Simulation summary

HISS gives B substituting for the Si atom at a dangling-bond site (three O back bonds) near the interface between SiO<sub>2</sub> and the polar faces of 4H-SiC (4.6 Å into a-SiO<sub>2</sub> from interface 1, SiO<sub>2</sub>/4H-SiC(0001) (Si face)) (remark: one site in one model; shallow levels aren't counted) a stable charge across the gap of 4H-SiC of 0.00 e.